First-principles data

- MgCd5As4 (I4_1/a): r2SCAN+rVV10 density 5.87 g/cm³, energy above competing phases 1 meV/atom, cohesive energy 2.33 eV/atom
- Ba5AgV3O12 (P6_3/m): r2SCAN+U density 4.93 g/cm³, energy above competing phases 46 meV/atom
- TiNb4MoSn2 (R3m): r2SCAN density 8.60 g/cm³, energy above competing phases 193 meV/atom, cohesive energy 5.38 eV/atom, states at Fermi level 1.07 per eV per atom
- V2O5 (P2_1/m): r2SCAN+U density 2.90 g/cm³, energy above competing phases 38 meV/atom; vs observed: V2O5 (α, Pmmn): density = 3.4 g/cm³
- YThB5 (P-1), no spin: r2SCAN density 6.75 g/cm³, cohesive energy 6.46 eV/atom, states at Fermi level 0.242 per eV per atom
- CuCd2AlTe4 (I-42m): r2SCAN+rVV10 density 5.60 g/cm³, energy above competing phases 14 meV/atom, cohesive energy 3.01 eV/atom
- NiPt2In6 (I4/mmm): r2SCAN density 9.93 g/cm³, energy above competing phases 7 meV/atom, cohesive energy 3.84 eV/atom, states at Fermi level 0.39 per eV per atom
- Sc4Tc2AlSi (P4/mmm): r2SCAN density 5.13 g/cm³, energy above competing phases 99 meV/atom, cohesive energy 5.06 eV/atom, states at Fermi level 0.44 per eV per atom
- Na4Bi3 (Pmmm): vdW-DF3-opt2 density 6.06 g/cm³, states at Fermi level 0.381 per eV per atom
- NaBa2GaSe4 (Pnma): r2SCAN density 4.68 g/cm³, energy above competing phases 61 meV/atom, cohesive energy 3.93 eV/atom
- SiO(SO3) (P2_1/c): r2SCAN density 2.39 g/cm³, energy above competing phases 88 meV/atom, cohesive energy 5.08 eV/atom
- SrCaBr2F2 (P4mm): r2SCAN+rVV10 density 4.41 g/cm³, energy above competing phases 17 meV/atom, cohesive energy 4.83 eV/atom
- LiYPt2 (Fm-3m): r2SCAN density 11.29 g/cm³, energy above competing phases 80 meV/atom, cohesive energy 5.20 eV/atom, states at Fermi level 0.27 per eV per atom
- Ba3Mn7O10 (Pmmm): r2SCAN+U density 5.74 g/cm³, energy above competing phases 28 meV/atom
- Cs3KSnO4 (Cc): r2SCAN density 4.68 g/cm³, energy above competing phases 5 meV/atom, cohesive energy 3.59 eV/atom
- Ir2Pt4InSn (P4/mmm): r2SCAN density 18.23 g/cm³, energy above competing phases 147 meV/atom, cohesive energy 5.55 eV/atom, states at Fermi level 0.64 per eV per atom
- BaCu6O4 (P21/c): r2SCAN+U density 6.08 g/cm³
- Ag4Cl (Cmcm): rev-vdW-DF2 density 7.96 g/cm³, energy above competing phases 54 meV/atom, states at Fermi level 0.19 per eV per atom
- ZnSb2 (I4_1/amd): r2SCAN density 5.63 g/cm³, energy above competing phases 20 meV/atom, cohesive energy 2.26 eV/atom, states at Fermi level 0.07 per eV per atom
- 2H-MoSe2: r2SCAN+D4 density 6.68 g/cm³, energy above competing phases -235 meV/atom; vs observed: density = 6.9 g/cm³ (hexagonal, 298 K)
- DyGaSn (Cmcm): r2SCAN density 8.19 g/cm³, energy above competing phases 136 meV/atom, states at Fermi level 0.43 per eV per atom
- half-Heusler MgCuSn: r2SCAN+rVV10 density 5.89 g/cm³, energy above competing phases -33 meV/atom, cohesive energy 3.31 eV/atom, states at Fermi level 0.32 per eV per atom
- ScOBr (I4/m): r2SCAN+rVV10 density 4.02 g/cm³, cohesive energy 5.86 eV/atom
- Ti3Ni11H2 (Cmmm): r2SCAN density 8.12 g/cm³, energy above competing phases 21 meV/atom, cohesive energy 4.70 eV/atom, states at Fermi level 0.25 per eV per atom